Simulation summary

compound; space group; lab value; functional; result
Ni3Cr2O6; C2/m; -; r²SCAN+U; "ρ 5.84 g cm⁻³; energy above the lowest-energy combination of other phases 64 meV atom⁻¹"
Cu2GeTeSe2; Imm2; -; DFT (r2SCAN); "ρ 5.76 g cm⁻³; energy above the lowest-energy combination of other phases 11 meV atom⁻¹; Fermi-level density of states 0.03 per eV per atom"
Lu2NiO5; C2/c; -; r²SCAN+U; "ρ 9.23 g cm⁻³; energy above the lowest-energy combination of other phases 116 meV atom⁻¹"
MoNiIrSi2; P-1; -; DFT (r2SCAN); "ρ 10.05 g cm⁻³; energy above the lowest-energy combination of other phases 100 meV atom⁻¹; crystal binding energy relative to isolated atoms 5.85 eV per atom; Fermi-level density of states 0.53 per eV per atom"
Th3Mo2Os5; R-3m; -; DFT (r2SCAN); "ρ 15.93 g cm⁻³; energy above the lowest-energy combination of other phases 133 meV atom⁻¹; crystal binding energy relative to isolated atoms 7.05 eV per atom"
TlInO2(OH)2; Pm; -; r²SCAN+rVV10; "ρ 7.60 g cm⁻³; energy above the lowest-energy combination of other phases 8 meV atom⁻¹; crystal binding energy relative to isolated atoms 3.91 eV per atom"
Ge2Se5; C2/c; -; r²SCAN+rVV10; "ρ 4.50 g cm⁻³; energy above the lowest-energy combination of other phases 37 meV atom⁻¹; crystal binding energy relative to isolated atoms 3.31 eV per atom"
SnSe3; C2/m; -; r²SCAN+rVV10; "ρ 4.25 g cm⁻³; energy above the lowest-energy combination of other phases 149 meV atom⁻¹; crystal binding energy relative to isolated atoms 3.08 eV per atom"
V6InGa; P4/mmm; -; DFT (r2SCAN); "ρ 6.84 g cm⁻³; energy above the lowest-energy combination of other phases 20 meV atom⁻¹; crystal binding energy relative to isolated atoms 4.30 eV per atom"
Zn2GeN2; P3m1; -; DFT (r2SCAN); "ρ 5.72 g cm⁻³; energy above the lowest-energy combination of other phases 384 meV atom⁻¹; crystal binding energy relative to isolated atoms 3.17 eV per atom; Fermi-level density of states 0.24 per eV per atom"
BaSrCrRuO6; P63mc; -; DFT (r2SCAN); "ρ 6.19 g cm⁻³; crystal binding energy relative to isolated atoms 5.41 eV per atom"
T2-MgAl2C2; -; -; r²SCAN+rVV10; "ρ 2.99 g cm⁻³; crystal binding energy relative to isolated atoms 5.14 eV per atom"
Ni2TiSiO6; P2_1/c; -; r²SCAN+U; "ρ 4.59 g cm⁻³; energy above the lowest-energy combination of other phases 58 meV atom⁻¹"
Cs5Ag5ZnAs4; P2/m; -; DFT (r2SCAN); "ρ 4.86 g cm⁻³; energy above the lowest-energy combination of other phases 15 meV atom⁻¹; crystal binding energy relative to isolated atoms 2.47 eV per atom"
Zr2CrAg; Fm-3m; -; DFT (r2SCAN); "ρ 7.17 g cm⁻³; energy above the lowest-energy combination of other phases 203 meV atom⁻¹; crystal binding energy relative to isolated atoms 4.30 eV per atom; Fermi-level density of states 1.03 per eV per atom"
Cr2MnGe; Ama2; -; DFT (r2SCAN); "ρ 7.05 g cm⁻³; energy above the lowest-energy combination of other phases 85 meV atom⁻¹; crystal binding energy relative to isolated atoms 3.52 eV per atom; Fermi-level density of states 0.56 per eV per atom"
Ti3VN4; Pm-3m; -; DFT (r2SCAN); "ρ 5.54 g cm⁻³; energy above the lowest-energy combination of other phases 1 meV atom⁻¹; crystal binding energy relative to isolated atoms 6.53 eV per atom; Fermi-level density of states 0.29 per eV per atom"
BaCr2SnS5; P-1; -; DFT (r2SCAN); "ρ 3.90 g cm⁻³; energy above the lowest-energy combination of other phases 23 meV atom⁻¹; crystal binding energy relative to isolated atoms 4.25 eV per atom"
FeCo3N; Pm-3m; -; DFT (r2SCAN); "ρ 7.98 g cm⁻³; energy above the lowest-energy combination of other phases 84 meV atom⁻¹; crystal binding energy relative to isolated atoms 4.73 eV per atom; Fermi-level density of states 0.65 per eV per atom"
Sn3O2; P2/m; -; r²SCAN+rVV10; "ρ 7.13 g cm⁻³; energy above the lowest-energy combination of other phases 87 meV atom⁻¹; crystal binding energy relative to isolated atoms 4.30 eV per atom; Fermi-level density of states 0.19 per eV per atom"
Mo3S7; Cm; -; r²SCAN+rVV10; "ρ 4.29 g cm⁻³; energy above the lowest-energy combination of other phases 12 meV atom⁻¹; crystal binding energy relative to isolated atoms 4.83 eV per atom"
BiFe12O19; Cmcm; -; r²SCAN+U; "ρ 5.62 g cm⁻³; energy above the lowest-energy combination of other phases 26 meV atom⁻¹"
syngenite K2Ca(SO4)2·H2O; -; density 2.6 g/cm³ (syngenite, listed as specific gravity); r²SCAN+rVV10; "ρ 2.67 g cm⁻³; energy above the lowest-energy combination of other phases -4 meV atom⁻¹; crystal binding energy relative to isolated atoms 4.57 eV per atom"
Mn2GeTaSe6; P3; -; r²SCAN+rVV10; "ρ 6.13 g cm⁻³; energy above the lowest-energy combination of other phases 44 meV atom⁻¹; crystal binding energy relative to isolated atoms 4.25 eV per atom"